Calculated properties

crystal	symmetry	case	method	remark	result
copper	#225	(111) cleavage with Mg replacing Cu atoms at the fracture plane, Mg areal density 4.52 nm⁻², i.e. 1 per 4 in-plane primitive cells, uncharged cell, interlayer spacing 2.06 Å at the cut	r²SCAN	-	rigid-body separation energy E$_{sep}$ at a crack opening of 2.2 Å 2.672 J/m^2; ideal work of separation (rigid, fully separated) 2.925 J/m^2
gaseous SiCl2(C2H4)	-	name: dichloro(ethylene)silicon	ωB97X-D3(BJ)	-	q$_{Hirshfeld}$(Si) 0.35 e; Hirshfeld partial charge on each chlorine atom -0.09 e; net charge on the bound ethylene molecule from Hirshfeld population analysis -0.16 e
the reaction Mo(C6H6)* → Mo(cyclo[CCHCHCHCHCH])* + H* on Mo(110)	-	-	optB88-vdW//rev-vdW-DF2	the same calculation in rev-vdW-DF2 missed its lab check	E$_a$ from the adsorbed reactant 0.92 eV
w-ZnO:Ca with Ca at 8.33% of cation sites	-	(0001) film, in-plane biaxial strain +3%, a single quasi-random Zn$_{44}$Ca$_4$O$_{48}$ configuration	r2SCAN+rVV10	not checked against measurements	open-circuit longitudinal sound velocity along the c axis 5.81 km s⁻¹